First-principles data

free pair of neutral barium and rhenium atoms, lowest-lying state found, central collision (b = 0), energy in the centre-of-mass frame / scalar-relativistic MP2 (remark: not checked against measurements) / distance of closest approach (at 300 eV) 1.016 Å